Relaxed structures from a DFT study of Pd on Sn's site in Zn2SnO4 (P4122)

They can include metastable forms and reference structures, such as a clean host or a free molecule. Learned potentials proposed many of the starting structures, and made any amorphous part.

A periodic cell (O64PdSn15Zn32, charge +1, net moment 1 μB), relaxed in DD-RSH-CAM with forces of up to 0.16 eV/Å left:
112
Lattice="6.133 6.133 -8.6148 6.133 -6.133 -8.6148 -6.133 6.133 -8.6148" pbc="T T T"
Zn 4.732 6.121 -23.686
O 4.54 3.189 -21.632
O 4.549 6.027 -21.584
Zn 6.132 4.732 -21.537
O 7.726 3.191 -21.43
Zn 4.582 7.661 -20.468
O 2.929 4.524 -19.482
Sn 7.587 3.058 -19.383
O 6.224 4.541 -19.426
O 6.206 1.567 -19.276
O 9.059 1.583 -19.277
O 2.931 7.723 -19.272
O 2.928 1.567 -19.208
Zn 4.575 4.584 -18.316
O 4.423 0.102 -17.327
O 7.692 0.114 -17.264
O 1.642 0.152 -17.288
O 1.663 2.882 -17.299
O 7.741 2.942 -17.327
O 1.575 6.215 -17.267
O 1.606 9.078 -17.331
O 10.697 0.078 -17.179
Zn 0.016 1.384 -17.215
Sn 9.219 1.442 -17.233
Pd 3.05 1.509 -17.241
Zn 6.214 1.532 -17.174
O 4.547 6.215 -17.174
Sn 3.058 7.574 -17.222
O 4.523 2.876 -17.144
Zn 1.553 4.593 -16.128
O 3.222 1.528 -15.255
O 9.331 1.585 -15.183
O 3.208 7.745 -15.177
O -0.095 1.57 -15.124
O 6.022 1.571 -15.134
Sn -1.452 3.058 -15.073
Sn 4.649 3.067 -15.089
Zn -1.399 6.131 -15.073
Zn 4.741 6.139 -15.071
O -0.089 7.705 -15.119
Sn -1.444 9.195 -15.072
O 9.335 -1.602 -14.966
O 3.237 -1.541 -14.978
O 6.018 -1.534 -15.045
O -0.093 4.545 -15.027
O 3.192 4.531 -14.968
O 6.025 4.537 -15.044
O -0.078 10.684 -15.033
Zn 4.739 0.05 -14.902
Zn 1.54 1.531 -14.018
Zn 7.689 1.536 -13.99
Zn 1.549 7.67 -13.999
O 4.546 -2.926 -13.028
O -1.6 3.196 -13.024
O 4.522 3.175 -13.042
O -1.586 6.035 -12.955
O 4.553 6.031 -12.973
Sn 3.061 -1.465 -12.907
Sn 9.196 -1.466 -12.918
Zn 6.138 -1.426 -12.889
O 1.585 -0.098 -12.876
O 4.555 -0.101 -12.905
O 7.704 -0.108 -12.869
Zn 0.001 4.731 -12.932
Sn 3.063 4.675 -12.916
Zn 6.131 4.729 -12.921
O 1.577 6.036 -12.863
O 7.727 -2.952 -12.799
O 1.597 3.186 -12.825
O 7.711 3.193 -12.823
Zn 4.58 1.557 -11.807
Zn -1.539 7.672 -11.832
Zn 4.592 7.671 -11.843
O 2.926 -1.604 -10.865
O -3.213 4.517 -10.891
O 2.927 4.534 -10.87
Sn 7.594 -3.084 -10.751
O 6.238 -1.6 -10.779
Zn 1.394 -0.006 -10.76
Zn 7.531 -0.011 -10.758
Sn 1.46 3.051 -10.772
Sn 7.572 3.053 -10.769
O 0.094 4.54 -10.823
O 6.229 4.554 -10.809
Zn 1.396 6.125 -10.752
O 6.225 -4.558 -10.705
O 0.084 1.578 -10.719
O 2.927 1.584 -10.654
O 6.223 1.567 -10.705
Zn -1.565 4.383 -9.836
Zn 4.579 -1.55 -9.676
Zn 4.586 4.571 -9.687
O 1.576 0.092 -8.659
O 1.59 2.935 -8.719
O 4.546 0.088 -8.56
Zn 0.001 1.384 -8.613
Zn 6.127 1.39 -8.605
Sn 3.062 1.452 -8.604
O 4.554 -3.214 -8.507
O -1.596 2.924 -8.516
O 4.541 2.924 -8.505
Zn 1.551 -1.533 -7.531
Zn -4.563 4.607 -7.534
Zn 1.548 4.591 -7.539
O 3.204 1.59 -6.558
O -0.092 1.592 -6.51
Sn -1.444 3.084 -6.465
O 3.203 -1.597 -6.361
Zn 1.551 1.54 -5.386
Sn 3.056 -1.459 -4.323
O 1.576 -0.094 -4.254
Zn 1.411 -0.002 -2.143

A periodic cell (O64PdSn15Zn32), relaxed in DD-RSH-CAM:
112
Lattice="6.133 6.133 -8.6148 6.133 -6.133 -8.6148 -6.133 6.133 -8.6148" pbc="T T T"
Zn 4.731 6.126 -23.687
O 4.543 3.19 -21.634
O 4.553 6.031 -21.58
Sn 3.068 4.67 -21.53
Zn 6.137 4.732 -21.535
O 7.731 3.197 -21.427
Zn 4.582 7.674 -20.458
O 2.934 4.528 -19.482
Sn 7.587 3.061 -19.378
O 6.226 4.546 -19.425
O 6.232 1.572 -19.332
O 9.068 1.588 -19.274
O 2.926 7.72 -19.276
O 2.938 1.563 -19.209
Zn 4.577 4.575 -18.307
O 1.646 0.143 -17.274
O 7.704 0.089 -17.275
O 1.623 2.899 -17.313
O 7.726 2.926 -17.332
O 1.581 6.219 -17.27
O 1.598 9.072 -17.33
O 4.486 0.143 -17.178
O 10.695 0.089 -17.177
Zn 0.03 1.393 -17.212
Zn 6.103 1.393 -17.24
Sn 9.2 1.443 -17.225
Pd 3.066 1.502 -17.226
O 4.551 6.22 -17.181
Zn 0.001 7.523 -17.224
Sn 3.066 7.584 -17.227
O 4.51 2.899 -17.138
Zn 7.677 4.579 -16.153
Zn 1.556 4.575 -16.144
O 3.194 1.563 -15.243
O 9.33 1.588 -15.177
O 3.207 7.72 -15.177
Zn 4.699 -0.003 -15.098
O -0.099 1.572 -15.119
O 6.031 1.568 -15.129
Sn 4.668 3.049 -15.089
Sn -1.455 3.061 -15.074
Zn -1.398 6.129 -15.07
Zn 4.734 6.123 -15.075
O -0.088 7.705 -15.12
Sn -1.443 9.195 -15.072
O 3.205 -1.605 -14.963
O 9.337 -1.603 -14.965
O -0.093 4.546 -15.026
O 3.198 4.528 -14.969
O 6.029 4.537 -15.038
O -0.082 10.686 -15.034
Zn 1.547 1.536 -14.022
Zn 7.666 1.536 -14.001
Zn 1.551 7.674 -13.994
O 4.548 -2.937 -13.02
O 4.551 -0.095 -12.971
O -1.598 3.197 -13.025
O 4.525 3.179 -13.038
O -1.585 6.037 -12.959
O 4.554 6.028 -12.967
Sn 3.071 -1.457 -12.917
Zn 6.131 -1.402 -12.918
O 1.584 -0.095 -12.878
O 7.711 -0.106 -12.87
Zn -0.004 4.732 -12.916
Sn 3.065 4.67 -12.921
Zn 6.134 4.731 -12.919
O 1.58 6.032 -12.871
O 7.741 -2.954 -12.799
O 1.589 3.191 -12.818
O 7.717 3.196 -12.817
Zn 4.58 1.538 -11.841
Zn -1.547 7.669 -11.815
O 2.934 -1.598 -10.869
O -3.205 4.528 -10.874
O 2.929 4.53 -10.871
O 6.237 -1.596 -10.799
Zn 1.398 -0.004 -10.767
Zn 7.532 -0.01 -10.761
Sn 1.443 3.063 -10.765
Sn 7.579 3.059 -10.766
O 0.082 4.553 -10.803
O 6.231 4.555 -10.804
Zn 1.401 6.126 -10.764
O 6.234 -4.565 -10.708
Sn 7.598 -3.085 -10.747
O 0.088 1.573 -10.717
O 2.926 1.589 -10.659
O 6.222 1.571 -10.715
Zn 4.589 -1.554 -9.684
Zn -1.578 4.613 -9.684
Zn 4.586 4.581 -9.686
O 1.579 0.087 -8.659
O 1.593 2.926 -8.716
O 4.553 0.087 -8.563
Zn -0.001 1.39 -8.613
Sn 3.066 1.447 -8.611
O 4.54 -3.207 -8.506
O -1.599 2.938 -8.506
O 4.54 2.926 -8.506
Zn -4.556 4.613 -7.537
Zn 1.547 4.582 -7.536
O 3.207 1.589 -6.562
O -0.09 1.571 -6.507
Sn -1.446 3.06 -6.456
O 3.199 -1.598 -6.353
O -0.098 4.555 -6.418
Zn 1.552 1.538 -5.381
Sn 3.062 -1.458 -4.305
O 1.581 -0.095 -4.251
Zn -1.534 1.536 -3.221
Zn 1.433 -0.003 -2.124

A periodic cell (O64PdSn15Zn32, charge -1, net moment 1 μB), relaxed in DD-RSH-CAM with forces of up to 0.13 eV/Å left:
112
Lattice="6.133 6.133 -8.6148 6.133 -6.133 -8.6148 -6.133 6.133 -8.6148" pbc="T T T"
Zn 4.747 6.132 -23.692
O 4.554 3.208 -21.653
O 4.557 6.04 -21.586
Zn 6.131 4.725 -21.533
O 7.722 3.192 -21.423
Zn 4.586 7.676 -20.457
O 2.94 4.538 -19.495
Sn 7.575 3.057 -19.374
O 6.218 4.545 -19.415
O 6.216 1.572 -19.341
O 9.057 1.585 -19.272
O 2.934 7.718 -19.276
Zn 4.569 4.542 -18.283
O 1.621 0.1 -17.299
O 7.702 0.093 -17.275
O 1.6 2.903 -17.339
O 7.726 2.925 -17.329
O 1.582 6.214 -17.273
O 1.598 9.064 -17.332
O 4.511 0.099 -17.152
O 10.697 0.092 -17.177
Zn 0.058 1.388 -17.221
Zn 6.074 1.386 -17.23
Sn 9.2 1.444 -17.225
Pd 3.066 1.473 -17.227
O 4.549 6.214 -17.178
Zn 0.006 7.522 -17.233
Sn 3.065 7.58 -17.227
O 4.532 2.902 -17.112
Zn 1.563 4.542 -16.168
Zn 7.664 4.568 -16.143
O 9.34 1.585 -15.178
O 3.199 7.718 -15.177
Zn 4.666 0.022 -15.083
O -0.083 1.571 -15.109
O 6.052 1.571 -15.117
Sn 4.653 3.03 -15.064
Sn -1.442 3.055 -15.08
Zn -1.388 6.125 -15.079
Zn 4.73 6.115 -15.072
O -0.09 7.711 -15.129
Sn -1.446 9.206 -15.082
O 9.335 -1.59 -14.98
O 3.25 1.565 -15.009
O -0.086 4.545 -15.036
O 3.192 4.539 -14.958
O 6.02 4.534 -15.03
O -0.081 10.688 -15.039
O 3.189 -1.612 -14.949
Zn 1.573 1.538 -13.994
Zn 7.673 1.54 -14.005
Zn 1.548 7.676 -13.996
O 4.532 -2.947 -13.018
O -1.59 3.192 -13.03
O 4.557 3.223 -12.992
O -1.57 6.025 -12.989
O 4.544 6.043 -12.966
Sn 3.066 -1.46 -12.904
Sn 9.202 -1.457 -12.927
Zn 6.138 -1.401 -12.92
O 4.561 -0.116 -12.926
O 7.721 -0.09 -12.87
Zn 0.002 4.725 -12.918
Sn 3.065 4.676 -12.911
Zn 6.127 4.732 -12.917
O 1.576 6.04 -12.866
O 7.71 -2.91 -12.844
O 1.57 -0.108 -12.848
O 1.579 3.208 -12.798
O 7.733 3.187 -12.818
Zn 4.583 1.547 -11.849
Zn -1.573 7.671 -11.843
Zn 4.591 7.673 -11.831
O 2.929 -1.608 -10.856
O -3.19 4.521 -10.887
O 2.931 4.543 -10.858
Sn 7.612 -3.104 -10.772
O 6.246 -1.599 -10.807
Zn 1.388 -0.009 -10.758
Zn 7.535 -0.017 -10.764
Sn 1.446 3.073 -10.755
Sn 7.589 3.064 -10.767
O 0.081 4.554 -10.798
O 6.246 4.561 -10.81
Zn 1.386 6.132 -10.76
O -3.25 7.699 -10.829
O 6.213 -4.562 -10.72
O 0.09 1.578 -10.707
O 2.925 1.594 -10.655
O 6.228 1.574 -10.717
Zn 4.603 -1.564 -9.695
Zn -1.575 4.623 -9.669
Zn 4.604 4.594 -9.694
O 1.577 0.086 -8.653
O 1.591 2.93 -8.707
O 4.555 0.086 -8.569
Zn -0.006 1.389 -8.604
Sn 3.066 1.447 -8.611
O 4.541 -3.207 -8.509
O -1.599 2.93 -8.504
O 4.542 2.93 -8.515
Zn -4.558 4.624 -7.553
Zn 1.529 4.595 -7.528
O 3.207 1.594 -6.567
O -0.096 1.575 -6.505
Sn -1.456 3.065 -6.453
O 3.204 -1.609 -6.365
O -0.112 4.561 -6.412
Zn 1.549 1.548 -5.373
Sn 3.066 -1.459 -4.317
O 1.571 -0.116 -4.296
Zn 1.466 0.023 -2.139

A periodic cell (O64PdSn15Zn32, charge -2, net moment 2 μB), relaxed in DD-RSH-CAM with forces of up to 0.18 eV/Å left:
112
Lattice="6.133 6.133 -8.6148 6.133 -6.133 -8.6148 -6.133 6.133 -8.6148" pbc="T T T"
Zn 4.753 6.137 -23.706
O 4.544 3.209 -21.653
O 4.556 6.043 -21.591
Sn 3.069 4.678 -21.538
Zn 6.137 4.74 -21.543
O 7.73 3.2 -21.433
O 2.946 4.554 -19.496
O 2.873 1.576 -19.434
O 6.231 1.584 -19.372
Sn 7.584 3.067 -19.383
O 6.237 4.566 -19.449
O 9.063 1.595 -19.287
O 2.943 7.72 -19.284
Zn 4.596 4.558 -18.288
O 1.446 3.005 -17.359
O 7.725 0.108 -17.292
Zn 6.054 1.401 -17.254
O 7.752 2.946 -17.347
O 1.583 6.231 -17.281
O 1.594 9.042 -17.345
O 10.683 0.107 -17.178
Zn 0.088 1.398 -17.214
Pd 3.072 1.46 -17.234
Sn 9.205 1.464 -17.235
O 4.56 6.232 -17.187
Zn 0.008 7.532 -17.238
Sn 3.071 7.58 -17.235
O 4.675 -0.008 -17.14
O 4.697 3.007 -17.111
Zn 1.548 4.556 -16.182
Zn 7.66 4.571 -16.148
O 9.347 1.594 -15.183
O 3.201 7.721 -15.186
Zn 4.685 0.021 -15.132
O -0.087 1.584 -15.096
O 6.072 1.582 -15.107
Sn 4.672 3.042 -15.107
Sn -1.44 3.066 -15.086
Zn -1.394 6.134 -15.077
Zn 4.738 6.118 -15.082
O -0.092 7.718 -15.127
Sn -1.454 9.207 -15.077
O 9.33 -1.588 -14.981
O 3.272 1.575 -15.034
O -0.092 4.564 -15.02
O 3.197 4.554 -14.973
O 6.045 4.557 -15.003
O -0.092 10.679 -15.019
Zn 1.601 1.548 -14.027
Zn 7.684 1.55 -14.008
Zn 1.553 7.684 -13.998
O 4.527 -2.944 -13.034
O 4.562 -0.109 -12.951
O -1.585 3.201 -13.036
O 4.561 3.23 -13.023
O -1.575 6.036 -12.984
O 4.542 6.053 -12.978
Sn 3.075 -1.454 -12.927
Zn 6.144 -1.39 -12.932
O 1.586 -0.096 -12.87
O 7.735 -0.081 -12.876
Zn 0.007 4.739 -12.925
Sn 3.075 4.678 -12.931
Zn 6.132 4.744 -12.921
O 1.589 6.043 -12.877
O 7.716 -2.902 -12.831
O 1.599 3.209 -12.816
O 7.75 3.189 -12.819
Zn -1.541 1.551 -11.856
Zn 4.603 1.559 -11.887
Zn -1.589 7.681 -11.827
O 2.939 -1.593 -10.876
O 6.232 -1.577 -10.85
O -3.174 4.511 -10.888
O 2.948 4.545 -10.873
Zn 1.408 0.003 -10.777
Zn 7.538 -0.016 -10.771
Sn 1.467 3.074 -10.776
Sn 7.595 3.069 -10.778
O 0.104 4.545 -10.835
O 6.229 4.541 -10.847
Zn 1.39 6.137 -10.763
O 6.205 -4.551 -10.746
Sn 7.605 -3.091 -10.748
O 0.104 1.585 -10.725
O 2.945 1.597 -10.669
O 6.234 1.577 -10.73
Zn 4.615 -1.561 -9.705
Zn -1.538 4.607 -9.672
Zn 4.621 4.614 -9.694
O 1.587 0.095 -8.663
O 1.601 2.937 -8.726
O -4.663 6.126 -8.715
O 4.556 0.096 -8.575
Zn 0.003 1.397 -8.615
Sn 3.072 1.456 -8.62
O 4.525 -3.187 -8.507
O -1.584 2.909 -8.508
O 4.543 2.936 -8.512
Zn -4.585 4.608 -7.568
Zn 1.524 4.616 -7.545
O 3.2 1.597 -6.571
O -0.09 1.578 -6.508
Sn -1.45 3.07 -6.461
O 3.205 -1.594 -6.364
O -2.949 4.51 -6.352
O -0.085 4.541 -6.393
Zn 1.542 1.56 -5.354
Sn 3.068 -1.454 -4.313
O 1.582 -0.108 -4.289
Zn -1.54 1.551 -3.23
Zn 1.461 0.023 -2.109

A periodic cell (O64PdSn15Zn32, charge -2), relaxed in DD-RSH-CAM with forces of up to 0.16 eV/Å left:
112
Lattice="6.133 6.133 -8.6148 6.133 -6.133 -8.6148 -6.133 6.133 -8.6148" pbc="T T T"
Zn 4.767 6.141 -23.709
O 4.574 3.237 -21.684
O 4.567 6.053 -21.601
Zn 6.131 4.724 -21.538
O 7.721 3.192 -21.422
O 2.956 4.538 -19.514
O 6.205 1.578 -19.355
Sn 7.568 3.06 -19.372
O 6.214 4.547 -19.41
O 9.05 1.589 -19.281
O 2.945 7.727 -19.282
Zn 4.567 4.523 -18.267
O 1.589 2.917 -17.385
O 7.707 0.1 -17.281
O 7.733 2.931 -17.333
O 1.589 6.219 -17.287
O 1.607 9.061 -17.347
O 10.702 0.102 -17.188
Zn 0.096 1.387 -17.246
Zn 6.049 1.387 -17.224
Sn 9.204 1.45 -17.236
Pd 3.072 1.458 -17.233
O 4.556 6.217 -17.184
Sn 3.074 7.581 -17.233
O 4.546 0.067 -17.129
O 4.554 2.917 -17.084
Zn 1.579 4.524 -16.202
Zn 7.655 4.569 -16.142
O 9.362 1.589 -15.191
O 3.199 7.725 -15.185
Zn 4.641 0.048 -15.083
O -0.061 1.579 -15.115
O 6.083 1.581 -15.115
Sn -1.422 3.062 -15.095
O -0.067 4.548 -15.06
Zn -1.371 6.126 -15.098
Zn 4.737 6.117 -15.078
O -0.081 7.721 -15.146
Sn -1.436 9.219 -15.105
O -0.071 10.696 -15.057
O 6.012 -1.558 -15.036
O 9.345 -1.574 -14.998
Sn 4.652 3.018 -15.048
O 3.189 4.538 -14.954
O 6.014 4.537 -15.04
O 3.183 -1.61 -14.943
O 3.353 1.565 -14.669
Zn 1.581 1.545 -13.97
Zn 7.692 1.551 -14.016
Zn 1.554 7.684 -14.002
O 4.518 -2.951 -13.029
O -1.576 3.192 -13.046
O -1.549 6.014 -13.026
O 4.535 6.07 -12.981
O 7.673 -2.841 -12.905
Sn 3.068 -1.454 -12.896
Zn 6.153 -1.39 -12.931
Sn 9.208 -1.442 -12.942
O 4.586 -0.152 -12.863
O 7.742 -0.062 -12.873
O 4.603 3.293 -12.949
Zn 0.013 4.723 -12.931
Sn 3.068 4.691 -12.911
Zn 6.124 4.744 -12.92
O 1.576 6.053 -12.868
O 1.559 -0.118 -12.828
O 1.57 3.237 -12.785
O 7.759 3.18 -12.828
Zn -1.543 1.551 -11.85
Zn 4.579 1.565 -11.892
Zn -1.57 7.678 -11.884
O -3.342 7.697 -11.183
O -3.172 4.525 -10.91
O 2.931 4.559 -10.856
Sn 7.626 -3.114 -10.806
O 2.928 -1.613 -10.849
O 6.261 -1.596 -10.813
Zn 1.383 -0.007 -10.756
Zn 7.539 -0.017 -10.776
Sn 7.596 3.076 -10.784
O 0.082 4.564 -10.798
O 6.261 4.575 -10.818
Zn 1.377 6.141 -10.76
O 6.195 -4.552 -10.739
O 0.092 1.587 -10.708
O 2.925 1.609 -10.662
O 6.236 1.585 -10.732
Sn 1.446 3.086 -10.749
Zn 4.621 -1.564 -9.711
Zn -1.571 4.641 -9.662
Zn 4.622 4.611 -9.711
O 1.582 0.095 -8.656
O 1.596 2.939 -8.705
O -4.534 6.2 -8.723
O 4.561 0.094 -8.582
Zn -0.003 1.397 -8.6
Zn 6.147 1.399 -8.639
Sn 3.072 1.456 -8.619
O 4.544 -3.203 -8.52
O -1.596 2.93 -8.511
O 4.549 2.938 -8.534
Zn -4.549 4.64 -7.577
Zn 1.52 4.611 -7.527
O 3.219 1.608 -6.576
O -0.091 1.585 -6.508
Sn -1.453 3.073 -6.46
O 3.216 -1.613 -6.389
Zn 1.564 1.564 -5.348
O 1.558 -0.152 -4.375
Sn 3.075 -1.456 -4.342
Zn -1.547 1.551 -3.225
Zn 1.505 0.047 -2.155
